Computed values

| Compound | Symmetry | Theory | Median photon energy of the optical transitions [eV] |
|---|---|---|---|
| BaMg3Ge8O20 | Pm, monoclinic | r2SCAN meta-GGA | 10.90 |
| MgLa2PbO6 | R-3, rhombohedral | r2SCAN meta-GGA | 8.091 |